Calculated properties

| compound | space group | method | result |
|---|---|---|---|
| Tl5Nb2S4Br9 | No. 71 | r2SCAN+rVV10 | avg. Bader vol. (Tl) 31.3 Å³; avg. Bader vol. (Nb) 12.3 Å³; avg. Bader vol. (S) 23.3 Å³; avg. Bader vol. (Br) 33.2 Å³ |
| Ca2AlTaO6 | No. 12 | r2SCAN | avg. Bader vol. (Ca) 11.4 Å³; avg. Bader vol. (Al) 3.1 Å³; avg. Bader vol. (Ta) 8.7 Å³; avg. Bader vol. (O) 12.7 Å³ |
| La2RhAl3 | P63/mmc | r2SCAN | avg. Bader vol. (La) 22.7 Å³; avg. Bader vol. (Rh) 28.8 Å³; avg. Bader vol. (Al) 17.7 Å³ |
| La2Ga3Al5 | No. 72 | r2SCAN | avg. Bader vol. (La) 23.6 Å³; avg. Bader vol. (Ga) 27.3 Å³; avg. Bader vol. (Al) 15.5 Å³ |
| NiPtZn3 | No. 15 | r2SCAN | avg. Bader vol. (Ni) 12.3 Å³; avg. Bader vol. (Pt) 19.2 Å³; avg. Bader vol. (Zn) 11.4 Å³ |
| EuCu(SeO3)2 | No. 15 | r2SCAN+U | avg. Bader vol. (Eu) 16.8 Å³; avg. Bader vol. (Cu) 12.0 Å³; avg. Bader vol. (Se) 14.9 Å³; avg. Bader vol. (O) 14.9 Å³ |
| CsCrGe2Cl8 | No. 147 | r2SCAN+U+rVV10 | avg. Bader vol. (Cs) 37.0 Å³; avg. Bader vol. (Cr) 9.0 Å³; avg. Bader vol. (Ge) 18.2 Å³; avg. Bader vol. (Cl) 29.5 Å³ |
| Mn2Ga9 | No. 14 | r2SCAN | avg. Bader vol. (Mn) 13.0 Å³; avg. Bader vol. (Ga) 17.8 Å³ |
| WP4O12 | No. 15 | r2SCAN+U | avg. Bader vol. (W) 11.4 Å³; avg. Bader vol. (P) 2.9 Å³; avg. Bader vol. (O) 16.1 Å³ |
| Sr4GeSi3 | No. 25 | r2SCAN | avg. Bader vol. (Sr) 21.4 Å³; avg. Bader vol. (Ge) 35.0 Å³; avg. Bader vol. (Si) 34.3 Å³ |
| KC4O2F2 | No. 13 | r2SCAN | avg. Bader vol. (K) 20.3 Å³; avg. Bader vol. (C) 7.5 Å³; avg. Bader vol. (O) 18.7 Å³; avg. Bader vol. (F) 15.9 Å³ |
| RuOBrCl | No. 44 | r2SCAN+rVV10 | avg. Bader vol. (Ru) 12.5 Å³; avg. Bader vol. (O) 12.5 Å³; avg. Bader vol. (Br) 27.9 Å³; avg. Bader vol. (Cl) 24.6 Å³ |
| TaPt6Ag | No. 123 | r2SCAN | avg. Bader vol. (Ta) 11.4 Å³; avg. Bader vol. (Pt) 16.6 Å³; avg. Bader vol. (Ag) 13.9 Å³ |
| LiLa2SbO6 | P21/c | r2SCAN | avg. Bader vol. (Li) 3.1 Å³; avg. Bader vol. (La) 18.0 Å³; avg. Bader vol. (Sb) 8.6 Å³; avg. Bader vol. (O) 13.5 Å³ |
| La2YZrP4 | No. 10 | r2SCAN | avg. Bader vol. (La) 21.7 Å³; avg. Bader vol. (Y) 15.0 Å³; avg. Bader vol. (Zr) 14.7 Å³; avg. Bader vol. (P) 29.3 Å³ |
| Tl3CrS3 | P21/m | r2SCAN+rVV10 | avg. Bader vol. (Tl) 28.9 Å³; avg. Bader vol. (Cr) 10.1 Å³; avg. Bader vol. (S) 23.5 Å³ |
| Cr2RhIr | Pmm2 | r2SCAN | avg. Bader vol. (Cr) 9.8 Å³; avg. Bader vol. (Rh) 16.2 Å³; avg. Bader vol. (Ir) 18.2 Å³ |
| Tl2Hg3Te4 | No. 15 | r2SCAN+rVV10 | avg. Bader vol. (Tl) 31.1 Å³; avg. Bader vol. (Hg) 27.1 Å³; avg. Bader vol. (Te) 36.6 Å³ |
| ZnAu2SiTe4 | No. 121 | r2SCAN+rVV10 | avg. Bader vol. (Au) 28.4 Å³; avg. Bader vol. (Zn) 17.7 Å³; avg. Bader vol. (Si) 17.7 Å³; avg. Bader vol. (Te) 34.8 Å³ |
| Mn3Co8Si5 | No. 221 | r2SCAN | avg. Bader vol. (Mn) 9.5 Å³; avg. Bader vol. (Co) 11.2 Å³; avg. Bader vol. (Si) 11.0 Å³ |
| TlHg2Cl4 | No. 1 | r2SCAN+rVV10 | avg. Bader vol. (Tl) 30.0 Å³; avg. Bader vol. (Hg) 23.9 Å³; avg. Bader vol. (Cl) 29.6 Å³ |
| Hf12In3Bi | No. 123 | r2SCAN | avg. Bader vol. (Hf) 19.9 Å³; avg. Bader vol. (In) 26.1 Å³; avg. Bader vol. (Bi) 30.1 Å³ |
| La3RuPt2 | P4/mmm | r2SCAN | avg. Bader vol. (La) 20.6 Å³; avg. Bader vol. (Ru) 25.6 Å³; avg. Bader vol. (Pt) 27.4 Å³ |
| TlWSbO6 | Ima2 | r2SCAN | avg. Bader vol. (Tl) 33.0 Å³; avg. Bader vol. (W) 8.8 Å³; avg. Bader vol. (Sb) 8.7 Å³; avg. Bader vol. (O) 14.4 Å³ |